First-principles data

LDA run on C₅Ge₃Pb₂Si₄Sn₂ (space group Pm, No. 6) (remark: doubtful: it includes the strain energy of another functional's geometry) finished: ΔH_mix relative to Sn₄Si₄C₅Ge₃ (Pm) and Pb₄Si₄C₅Ge₃ (Pm) = -11.26 meV atom⁻¹